DFT results

* (1 0 0)-oriented Ni$_{2}$CeSiGe surface (I4mm), slab thickness = 4.1 Å: PBE mean distance to the nearest neighbour 2.371 Å, distance between the film's outermost nuclei 3.084 Å, shortest distance between two atoms 2.288 Å
* α-PbO2-type GeO2 (Pbcn), (001) surface, 9.7 Å film: PBE mean distance to the nearest neighbour 1.811 Å, distance between the film's outermost nuclei 9.286 Å, shortest distance between two atoms 1.756 Å
* PbCdTe2 (R-3m), (11-20) surface, 8.8 Å film: PBEsol mean distance to the nearest neighbour 2.860 Å, distance between the film's outermost nuclei 7.430 Å, shortest distance between two atoms 2.786 Å
* CdHgS2 (P3m1), (11-20) surface, 4.2 Å film: PBEsol mean distance to the nearest neighbour 2.438 Å, distance between the film's outermost nuclei 2.456 Å, shortest distance between two atoms 2.434 Å
* (0 1 0)-oriented GaIn$_{2}$PSb$_{2}$ surface (Imm2), slab thickness = 13.3 Å: PBE mean distance to the nearest neighbour 2.613 Å, distance between the film's outermost nuclei 11.51 Å, shortest distance between two atoms 2.542 Å
* CdCl$_{2}$ (R$\bar{3}$m), free-standing 2D crystal, 2 layers thick: PBE+D3(BJ) mean distance to the nearest neighbour 2.656 Å, height between the outermost atoms 8.823 Å, mean spacing of the layers 5.904 Å
* (1 1 0)-oriented sphalerite-type CdSe surface, slab thickness = 11.0 Å: r²SCAN mean distance to the nearest neighbour 2.613 Å, distance between the film's outermost nuclei 9.019 Å, shortest distance between two atoms 2.583 Å
* Mo$_{2}$WS$_{3}$Se$_{3}$ (Cm), free-standing 2D crystal, 2 layers thick: PBE+D3(BJ) mean distance to the nearest neighbour 2.443 Å, height between the outermost atoms 9.704 Å, mean spacing of the layers 6.264 Å
* ordered In$_{2}$S$_{1.5}$Te$_{1.5}$ (Cm), free-standing 2D crystal, 2 layers thick: PBE+D3(BJ) mean distance to the nearest neighbour 2.613 Å, height between the outermost atoms 16.71 Å, mean spacing of the layers 9.556 Å
* (11$\bar{2}$0)-oriented AgCo surface (R$\bar{3}$m), slab thickness = 6.7 Å: PBEsol mean distance to the nearest neighbour 2.468 Å, distance between the film's outermost nuclei 5.590 Å, shortest distance between two atoms 2.245 Å
* Sn$_{2}$ZnNi, (10$\bar{1}$0)-cut slab, approx. thickness 7 Å, In instead of the outermost Sn: PBEsol mean distance to the nearest neighbour 2.511 Å, distance from a replaced site to the nearest atom of the rest of the film 2.534 Å
* (1 1 0)-oriented GaAgCs$_{2}$F$_{6}$ surface (Fm$\bar{3}$m), slab thickness = 12.7 Å: PBE mean distance to the nearest neighbour 2.216 Å, distance between the film's outermost nuclei 11.95 Å, shortest distance between two atoms 1.862 Å